[RPBE] silicon dangling-bond defect with one germanium, one oxygen and one silicon neighbor close to the interface of SiO₂ on Si₀.₅Ge₀.₅(001) strained to the silicon lattice constant, 0.7 Å into the Si0.5Ge0.5 from interface 2, total charge 0, reaction: Si-H + HF → Si-F + H2 (remark: one path at one site in one model; not checked against measurements): energy of the initial state relative to the neutral passivated site alone and HF in the gas = 0.56 eV, energy of the transition state relative to the neutral passivated site alone and HF in the gas = 1.73 eV, reaction energy from separated reactants to separated products = -0.78 eV